Calculations on the (100) facet of Ba3AlN3 (P2_1/c, No. 14) with r²SCAN+rVV10 yield a surface energy of 0.46 J/m2.